LaV6Sn6 [P6/mmm], Sb(Sn) center (site 1 of 3), 1 in 18 by HSEsol => mean density of states in a window of roughly ±0.4 eV centred on EF 0.365 states/eV per atom
TaPd [P4/nmm], Mo substituting for Ta, 1 in 16 by MS1 => mean density of states in a window of roughly ±0.4 eV centred on EF 0.611 states/eV per atom